Simulation summary

[r2SCAN+rVV10] tetragonal (P42/nmc) HfO2 with Nd on 6.25% of the cation sites and compensating vacancies on 1.56% of the O sites, clamped to the polar phase's (111) plane at 0% biaxial strain, in its own lowest orientation, one quasi-random Hf30Nd2O63 cell (remark: the tetragonal cell is distorted, and is tetragonal only on average): average volume per cation = 33.59 Å3, σ_∥ (mean in-plane stress, tensile positive) = -0.1 GPa
[r2SCAN+rVV10] Ti-doped polar orthorhombic Hf₀.₅Zr₀.₅O₂ (Pca2₁) with Ti on 6.25% of cation sites, biaxially strained (0%) (111) film, single Hf₁₅Zr₁₅Ti₂O₆₄ SQS, coherent polarization reversal, O-crossing path through Pbcm (cation planes traversed): volume per cation at the transition state = 32.64 Å3, calculated VBM–CBM gap (at the transition state) = 3.53 eV
[r2SCAN+rVV10] orthorhombic Pca2_1 Hf₀.₅Zr₀.₅O₂ with Al and Ga on 3.12% and 3.12% of the cation sites and compensating V_O on 1.56% of the O sites, zero external stress, one special quasi-random Hf₁₅Zr₁₅AlGaO₆₃ cell, domain-wall-free switching with interchange of the spacer and polar layers: volume per cation at the transition state = 33.38 Å3, calculated VBM–CBM gap (at the transition state) = 4.13 eV
[r2SCAN+rVV10] wurtzite ZnO, (0001) film at 0% biaxial strain: average volume per cation = 23.41 Å3, c-to-a ratio = 1.611, average internal structural parameter u = 0.3795, σ_∥ (mean in-plane stress, tensile positive) = 0.0 GPa
[r2SCAN+rVV10] layered hexagonal (held flat) GaN with Mg on 12.5% of the cation sites and Hf on 12.5% of the cation sites, stress-free, one quasi-random Ga36Mg6Hf6N48 cell: average volume per cation = 23.01 Å3, c-to-a ratio = 1.361
[r2SCAN+rVV10] Sm-doped tetragonal (P42/nmc) ZrO₂ with Sm on 18.8% of cation sites and compensating vacancies on 4.69% of O sites, fully relaxed, single Zr₂₆Sm₆O₆₁ SQS (remark: the tetragonal cell is distorted, and is tetragonal only on average; nearer to cubic than to tetragonal): average volume per cation = 34.62 Å3
[r2SCAN+rVV10] polar o-Hf₀.₅Zr₀.₅O₂ with 6.25% of the cations replaced by Al and 1.56% of the O sites left vacant as compensation, (001) film, biaxial strain ε = -1%, one Hf₁₅Zr₁₅Al₂O₆₃ quasirandom cell, lowest-lying unconstrained +P to −P path found, 32 f.u.: volume per cation at the transition state = 32.81 Å3, calculated VBM–CBM gap (at the transition state) = 4.00 eV
[r2SCAN+rVV10] orthorhombic Pca2_1 Hf₀.₅Zr₀.₅O₂ with La and Sc on 3.12% and 3.12% of the cation sites and compensating V_O on 1.56% of the O sites, fully relaxed, one Hf₁₅Zr₁₅LaScO₆₃ SQS, lowest unconstrained polarization switching pathway found for 32 f.u.: volume per cation at the transition state = 33.80 Å3, calculated VBM–CBM gap (at the transition state) = 4.42 eV
[r2SCAN+rVV10] wurtzite-structure AlN with 8.33% of its cation sites occupied by Lu, (0001)-oriented film at -1% epitaxial strain, biaxial, one Al₄₄Lu₄N₄₈ special quasirandom structure, uniform switching through the hexagonal layered (h-BN-type) phase: volume per cation at the transition state = 19.18 Å3, axial ratio c/a of the saddle-point configuration = 1.452, calculated VBM–CBM gap (at the transition state) = 3.31 eV
[r2SCAN+rVV10] wz-AlN:B,Gd with 8.33% B and 8.33% Gd as percentages of all cation sites, fully relaxed, single Al₄₀B₄Gd₄N₄₈ SQS: average volume per cation = 21.19 Å3, c-to-a ratio = 1.579, average internal structural parameter u = 0.3825
[r2SCAN+rVV10] polar o-HfO₂ with 3.12% of the cations replaced by Mg and 1.56% of the O sites left vacant as compensation, fully relaxed, single Hf₃₁MgO₆₃ SQS: average volume per cation = 33.10 Å3, average anion off-centering along the polar direction, relative to the fluorite sites = 0.274 Å
[r2SCAN+rVV10] GaN, layered hexagonal, buckling suppressed by constraint, Gd dopant on 16.7% of cation sites, fully relaxed, single Ga₄₀Gd₈N₄₈ SQS: average volume per cation = 24.36 Å3, c-to-a ratio = 1.403
[r2SCAN+rVV10] orthorhombic Pca2_1 Hf₀.₅Zr₀.₅O₂ with La and Sc on 6.25% and 6.25% of the cation sites and compensating V_O on 3.12% of the O sites, cell relaxed to zero stress, single Hf₁₄Zr₁₄La₂Sc₂O₆₂ SQS, all units switched together through Pbcm, oxygen penetrating the cation planes (remark: the polar phase is strongly distorted): volume per cation at the transition state = 34.10 Å3, calculated VBM–CBM gap (at the transition state) = 4.10 eV
[r2SCAN+rVV10] wurtzite AlN with Zn on 8.33% of the cation sites and Ti on 8.33% of the cation sites, (0001) film at -1% biaxial strain, one quasi-random Al40Zn4Ti4N48 cell: average volume per cation = 20.98 Å3, c-to-a ratio = 1.617, average internal structural parameter u = 0.3803, σ_∥ (mean in-plane stress, tensile positive) = -4.5 GPa
[r2SCAN+rVV10] non-polar orthorhombic (Pbcn) HfO₂ where V fills 12.5% and charge-compensating vacancies fill 3.12% of the cation sites, fully relaxed, single Hf₂₇V₄O₆₄ SQS: average volume per cation = 35.40 Å3
[r2SCAN+rVV10] polar orthorhombic (Pca21) Hf0.5Zr0.5O2 with Si on 3.12% of the cation sites, stress-free, one quasi-random Zr16Hf15SiO64 cell, uniform polarization reversal with oxygen crossing the cation planes, through Pbcm: volume per cation at the transition state = 32.49 Å3, calculated VBM–CBM gap (at the transition state) = 4.52 eV
[r2SCAN+rVV10] wurtzite-structure Al₀.₆₇Sc₀.₃₃N with 8.33% of its cation sites occupied by La, (0001)-oriented film at -3% epitaxial strain, biaxial, one Al₂₈Sc₁₆La₄N₄₈ special quasirandom structure, uniform switching through the hexagonal layered (h-BN-type) phase: volume per cation at the transition state = 24.34 Å3, axial ratio c/a of the saddle-point configuration = 1.669, calculated VBM–CBM gap (at the transition state) = 1.94 eV
[r2SCAN+rVV10] antipolar orthorhombic (Pbca) Hf0.5Zr0.5O2 with Sc on 6.25% of the cation sites and Ta on 6.25% of the cation sites, stress-free, one quasi-random Hf14Zr14Sc2Ta2O64 cell: average volume per cation = 33.01 Å3
[r2SCAN+rVV10] Zn+Ti co-substituted GaN in the zinc blende structure (cation site fractions: Zn 12.5%, Ti 12.5%), fully relaxed, single Ga₃₆Zn₆Ti₆N₄₈ SQS: average volume per cation = 22.97 Å3
[r2SCAN+rVV10] hexagonal AlN (layered, basal planes fixed flat) with site occupancies of 8.33% Mg (cation) and 8.33% O (anion), fully relaxed, single Al₄₄Mg₄N₄₄O₄ SQS: average volume per cation = 19.61 Å3, c-to-a ratio = 1.257
[r2SCAN+rVV10] polar o-HfO₂ with 12.5% of the cations replaced by Al and 3.12% of the O sites left vacant as compensation, (001) layer biaxially strained by -2%, one Hf₂₈Al₄O₆₂ quasirandom cell, no configurational averaging (remark: a more distorted form of the stress-free polar phase is lower): average volume per cation = 31.84 Å3, average anion off-centering along the polar direction, relative to the fluorite sites = 0.220 Å, σ_∥ (mean in-plane stress, tensile positive) = -8.3 GPa
[r2SCAN+rVV10] tetragonal (P42/nmc) ZrO₂ co-doped with 3.12 at.% Mg and 6.25 at.% Ta (cation basis), fully relaxed, single Zr₂₉Ta₂MgO₆₄ SQS: average volume per cation = 33.43 Å3
[r2SCAN+rVV10] La/Ta-codoped ZrO₂ in the antipolar Pbca phase, 6.25 cation% La and 6.25 cation% Ta, fully relaxed, single Zr₂₈La₂Ta₂O₆₄ SQS: average volume per cation = 34.18 Å3
[r2SCAN+rVV10] wurtzite-structure Al₀.₆₇Sc₀.₃₃N with 16.7% of its cation sites occupied by B, (0001) layer biaxially strained by +2%, one Al₂₄Sc₁₆B₈N₄₈ quasirandom cell, no configurational averaging: average volume per cation = 22.16 Å3, c-to-a ratio = 1.447, average internal structural parameter u = 0.4151, σ_∥ (mean in-plane stress, tensile positive) = 3.4 GPa
[r2SCAN+rVV10] polar orthorhombic (Pca21) ZrO2 with Ba on 6.25% of the cation sites and compensating vacancies on 3.12% of the O sites, (111) film at 0% biaxial strain, one quasi-random Zr30Ba2O62 cell: average volume per cation = 34.53 Å3, average anion off-centering along the polar direction, relative to the fluorite sites = 0.297 Å, σ_∥ (mean in-plane stress, tensile positive) = -0.2 GPa
[r2SCAN+rVV10] polar orthorhombic (Pca21) HfO2 with Y on 3.12% of the cation sites and Ta on 3.12% of the cation sites, stress-free, one quasi-random Hf30YTaO64 cell, lowest unconstrained path found for polarization reversal in 32 formula units: volume per cation at the transition state = 32.98 Å3, calculated VBM–CBM gap (at the transition state) = 4.25 eV
[r2SCAN+rVV10] polar orthorhombic (Pca21) HfO2 with B on 12.5% of the cation sites and compensating vacancies on 3.12% of the O sites, stress-free, one quasi-random Hf28B4O62 cell: average volume per cation = 33.01 Å3, average anion off-centering along the polar direction, relative to the fluorite sites = 0.212 Å
[r2SCAN+rVV10] t-phase ZrO₂ (P42/nmc) doped with 12.5% La (cation-site basis) and 6.25% F (anion-site basis), fully relaxed, single Zr₂₈La₄O₆₀F₄ SQS (remark: the tetragonal cell is distorted, and is tetragonal only on average): average volume per cation = 35.26 Å3
[r2SCAN+rVV10] tetragonal (P42/nmc) HfO₂ co-doped with 3.12 at.% Lu and 3.12 at.% Ta (cation basis), fully relaxed, single Hf₃₀LuTaO₆₄ SQS: average volume per cation = 33.06 Å3
[r2SCAN+rVV10] wurtzite-structure GaN with 25% of its cation sites occupied by La, cell relaxed to zero stress, single Ga₃₆La₁₂N₄₈ SQS, all units switched together via the layered hexagonal phase: volume per cation at the transition state = 27.33 Å3, axial ratio c/a of the saddle-point configuration = 1.450, calculated VBM–CBM gap (at the transition state) = 1.08 eV
[r2SCAN+rVV10] wz-GaN:Mg,Ti with 8.33% Mg and 8.33% Ti as percentages of all cation sites, (0001) layer biaxially strained by 0%, one Ga₄₀Mg₄Ti₄N₄₈ quasirandom cell, no configurational averaging: average volume per cation = 23.00 Å3, c-to-a ratio = 1.615, average internal structural parameter u = 0.3790, σ_∥ (mean in-plane stress, tensile positive) = 0.0 GPa
[r2SCAN+rVV10] ZnO, layered hexagonal, buckling suppressed by constraint, Mg dopant on 75% of cation sites, fully relaxed, single Mg₃₆Zn₁₂O₄₈ SQS: average volume per cation = 21.99 Å3, c-to-a ratio = 1.219